Within DFT (r2SCAN), barium on the strontium site (Ba_Sr) in SrSnO3 (strontium tin oxide) (Imma) (12.5% Ba) is found to have a median energy of the optical transitions of 9.444 eV.
A neutral missing calcium atom (v_Ca) (20-fold site) in Ca3Cu7Ga2 (C2/m) (36-atom cell) was studied in r2SCAN+rVV10, where its density of states within about 0.4 eV of the Fermi level equals 0.431 states/eV per atom.
Within DFT (r2SCAN), CrPt6Ga (P4/mmm) is found to have a density of states within about 0.4 eV of the Fermi level of 0.887 states/eV per atom, a spin polarisation near the Fermi level of 39.26 % and a largest spin moment on one atom of 3.227 μB.
Within PBEsol+DMFT, the (001) surface plane of BaAgVTe3 (P2_1/m) (9.5 Å film) is found to have a calculated band gap of 0.00 eV.
Sulfur on the oxygen site (S_O) (site 2 of 2) in Ba2CaRuO6 (I4/m) (1 in 18) was studied in HISS (remark: not the ground state), where its net spin moment of the cell equals 6 μB and its largest spin moment on one atom equals 1.730 μB.
Manganese on the silver site (Mn_Ag) in AgInSe2 (AISe) (R-3m) (1 in 7) was studied in DFT-PBEsol, where its lattice constant a equals 3.942 Å, its lattice constant c equals 19.28 Å, its mean distance from the doped site to its 6 nearest neighbours equals 2.690 Å and its change in volume per atom equals -0.201 %.
The (11-20) surface of YZrCu2Ga2 (P-6m2) (8.5 Å film) was studied in DFT-PBEsol, where its density of states within about 0.2 eV of the Fermi level equals 0.997 states/eV per atom.
Nb2WMo2S10 (Cm) was studied in r2SCAN+D3(BJ), where its mean spacing of the layers equals 6.024 Å.
Pt substituting for Pd in Mg2YPd (Cmcm) (1 in 6) was studied in r2SCAN+SOC (remark: doubtful: it includes the strain energy of another functional's geometry), where its substitution energy equals -0.84 eV.
The (101) surface plane of Mg4SnSb (P4/mmm) (11.8 Å film) was studied in DFT (LDA) (remark: doubtful: it includes the strain energy of another functional's geometry), where its surface energy equals 0.53 J/m².
A (10-10)-oriented slab of YRhZn (about 12 Å thick (on the ordered crystal's own axes)) was studied in DFT (r2SCAN), where its work function equals 3.05 eV.
Within hybrid DFT (HSE06), monoclinic caesium tetraiodocadmate (P2_1/m) is found to have a calculated widest gap near the Fermi level of 3.881 eV and a calculated gap between filled and empty levels of 3.881 eV.